Simulation summary

r²SCAN run on Sr2NiZn7 (space group P-4m2, #115) finished: number of electrons in occupied 3d states per Ni atom = 9.1, centre of gravity of the occupied Ni 3d states with respect to the Fermi energy = -1.34 eV, number of electrons in occupied 3d states per Zn atom = 10, centre of gravity of the occupied Zn 3d states with respect to the Fermi energy = -7.37 eV
r²SCAN run on AgNb4O9(AsO4) (space group Cmcm, #63) finished: number of electrons in occupied 4d states per Ag atom = 9.9, occupied Ag 4d band centre relative to the VBM = -0.92 eV, number of electrons in occupied 4d states per Nb atom = 2.5, occupied Nb 4d band centre relative to the VBM = -3.80 eV, number of electrons in occupied 4s states per As atom = 0.5, occupied As 4s band centre relative to the VBM = -9.37 eV
r²SCAN run on ZrTi2CuN (space group P4/mmm, #123) finished: number of electrons in occupied 2p states per N atom = 4.1, centre of gravity of the occupied N 2p states with respect to the Fermi energy = -5.36 eV
r²SCAN run on Ag6Au5Zn (space group Immm, #71) finished: number of electrons in occupied 4d states per Ag atom = 9.9, centre of gravity of the occupied Ag 4d states with respect to the Fermi energy = -4.77 eV, number of electrons in occupied 5d states per Au atom = 9.8, centre of gravity of the occupied Au 5d states with respect to the Fermi energy = -4.41 eV, number of electrons in occupied 3d states per Zn atom = 10, centre of gravity of the occupied Zn 3d states with respect to the Fermi energy = -7.70 eV
r2SCAN+U run on Ba2BiCu4O8 (space group Cmmm, #65) finished: number of electrons in occupied 5p states per Ba atom = 5.9, centre of gravity of the occupied Ba 5p states with respect to the Fermi energy = -11.14 eV, number of electrons in occupied 6s states per Bi atom = 1.8, centre of gravity of the occupied Bi 6s states with respect to the Fermi energy = -8.46 eV, number of electrons in occupied 6p states per Bi atom = 1.3, centre of gravity of the occupied Bi 6p states with respect to the Fermi energy = -3.92 eV
r²SCAN run on NiAu5Zn6 (space group Immm, #71) finished: number of electrons in occupied 3d states per Ni atom = 9.1, centre of gravity of the occupied Ni 3d states with respect to the Fermi energy = -1.49 eV, number of electrons in occupied 5d states per Au atom = 9.8, centre of gravity of the occupied Au 5d states with respect to the Fermi energy = -5.17 eV, number of electrons in occupied 3d states per Zn atom = 10, centre of gravity of the occupied Zn 3d states with respect to the Fermi energy = -7.81 eV
r²SCAN run on ZnCr2O7 (space group P21, #4) finished: number of electrons in occupied 3d states per Zn atom = 9.9, occupied Zn 3d band centre relative to the VBM = -4.27 eV, number of electrons in occupied 3d states per Cr atom = 3.9, occupied Cr 3d band centre relative to the VBM = -3.70 eV, number of electrons in occupied 2p states per O atom = 4.7, occupied O 2p band centre relative to the VBM = -2.31 eV
r²SCAN run on Ti2WMoC3 (space group Cm, #8) finished: number of electrons in occupied 2p states per C atom = 3.3, centre of gravity of the occupied C 2p states with respect to the Fermi energy = -4.54 eV
r²SCAN run on ZrNiPdAl (space group P-3m1, #164) finished: number of electrons in occupied 3p states per Al atom = 2.4, centre of gravity of the occupied Al 3p states with respect to the Fermi energy = -3.04 eV
r²SCAN run on Ca2Al2Sn2O9 (space group Pbcn) finished: number of electrons in occupied 2p states per O atom = 5.2, occupied O 2p band centre relative to the VBM = -1.80 eV
r²SCAN run on Sc3Au2Ga4 (space group C2/m, #12) finished: number of electrons in occupied 3d states per Sc atom = 1.8, centre of gravity of the occupied Sc 3d states with respect to the Fermi energy = -2.30 eV, number of electrons in occupied 5d states per Au atom = 9.5, centre of gravity of the occupied Au 5d states with respect to the Fermi energy = -5.53 eV, number of electrons in occupied 4s states per Ga atom = 1.1, centre of gravity of the occupied Ga 4s states with respect to the Fermi energy = -7.25 eV
r2SCAN+U run on CaYV2O6 (space group P21, #4) finished: number of electrons in occupied 4d states per Y atom = 1.2, occupied Y 4d band centre relative to the VBM = -4.74 eV, number of electrons in occupied 3d states per V atom = 3.0, occupied V 3d band centre relative to the VBM = -3.33 eV, number of electrons in occupied 2p states per O atom = 5.0, occupied O 2p band centre relative to the VBM = -4.19 eV
r2SCAN+rVV10 run on Ag2CuAsSe4 (space group I-4, #82) finished: number of electrons in occupied 4d states per Ag atom = 9.8, centre of gravity of the occupied Ag 4d states with respect to the Fermi energy = -3.84 eV, number of electrons in occupied 3d states per Cu atom = 9.7, centre of gravity of the occupied Cu 3d states with respect to the Fermi energy = -2.30 eV, number of electrons in occupied 4s states per As atom = 1.6, centre of gravity of the occupied As 4s states with respect to the Fermi energy = -12.76 eV
r²SCAN run on BiCrS2 (space group P2/c, #13) finished: number of electrons in occupied 3p states per S atom = 4.7, centre of gravity of the occupied S 3p states with respect to the Fermi energy = -3.64 eV
r²SCAN run on Hf2SnSb3 (space group P-4m2, #115) finished: number of electrons in occupied 5d states per Hf atom = 3.1, centre of gravity of the occupied Hf 5d states with respect to the Fermi energy = -2.40 eV, number of electrons in occupied 5s states per Sn atom = 1.4, centre of gravity of the occupied Sn 5s states with respect to the Fermi energy = -7.82 eV, number of electrons in occupied 5p states per Sn atom = 2.7, number of electrons in occupied 5s states per Sb atom = 1.6
r²SCAN run on TlClO3 (space group R3m, #160) finished: number of electrons in occupied 6s states per Tl atom = 1.9, occupied Tl 6s band centre relative to the VBM = -2.25 eV, number of electrons in occupied 6p states per Tl atom = 0.5, occupied Tl 6p band centre relative to the VBM = -3.31 eV, number of electrons in occupied 3p states per Cl atom = 2.4, occupied Cl 3p band centre relative to the VBM = -6.68 eV
r2SCAN+U run on Ni2InSbO6 (space group R3, #146) finished: number of electrons in occupied 5s states per Sb atom = 0.7, occupied Sb 5s band centre relative to the VBM = -8.23 eV, number of electrons in occupied 5p states per Sb atom = 1.1, occupied Sb 5p band centre relative to the VBM = -4.95 eV, number of electrons in occupied 2p states per O atom = 5.1, occupied O 2p band centre relative to the VBM = -2.90 eV
r²SCAN run on Sc2MgRh (space group Fm-3m) finished: number of electrons in occupied 3d states per Sc atom = 1.9, centre of gravity of the occupied Sc 3d states with respect to the Fermi energy = -1.69 eV, number of electrons in occupied 4d states per Rh atom = 8.4, centre of gravity of the occupied Rh 4d states with respect to the Fermi energy = -2.56 eV
r²SCAN run on SrPdCu2Ga (space group Imm2, #44) finished: number of electrons in occupied 4d states per Pd atom = 9.5, centre of gravity of the occupied Pd 4d states with respect to the Fermi energy = -3.20 eV, number of electrons in occupied 3d states per Cu atom = 9.8, centre of gravity of the occupied Cu 3d states with respect to the Fermi energy = -2.94 eV, number of electrons in occupied 4s states per Ga atom = 1.4, centre of gravity of the occupied Ga 4s states with respect to the Fermi energy = -6.65 eV
r²SCAN run on CsPb2GaF8 (space group P-1, #2) finished: number of electrons in occupied 4s states per Ga atom = 0.4, occupied Ga 4s band centre relative to the VBM = -5.72 eV, number of electrons in occupied 4p states per Ga atom = 0.6, occupied Ga 4p band centre relative to the VBM = -4.08 eV, number of electrons in occupied 2p states per F atom = 5.6, occupied F 2p band centre relative to the VBM = -2.33 eV
r²SCAN run on K2Sb4O7 (space group C2/c, #15) finished: number of electrons in occupied 2p states per O atom = 5.1, occupied O 2p band centre relative to the VBM = -2.97 eV
r²SCAN run on NaIrIn3 (space group Cmmm) finished: number of electrons in occupied 5d states per Ir atom = 8.2, centre of gravity of the occupied Ir 5d states with respect to the Fermi energy = -2.31 eV, number of electrons in occupied 5s states per In atom = 1.2, centre of gravity of the occupied In 5s states with respect to the Fermi energy = -5.56 eV, number of electrons in occupied 5p states per In atom = 2.0, centre of gravity of the occupied In 5p states with respect to the Fermi energy = -3.07 eV
r2SCAN+rVV10 run on C4H5CuN2S3 (space group P21/c, #14) finished: number of electrons in occupied 1s states per H atom = 0.6, occupied H 1s band centre relative to the VBM = -6.80 eV, number of electrons in occupied 3p states per S atom = 4.2, occupied S 3p band centre relative to the VBM = -3.83 eV
r2SCAN+rVV10 run on BaO (space group P63/mmc, #194) finished: number of electrons in occupied 5p states per Ba atom = 6.0, occupied Ba 5p band centre relative to the VBM = -10.96 eV, number of electrons in occupied 2p states per O atom = 5.4, occupied O 2p band centre relative to the VBM = -1.02 eV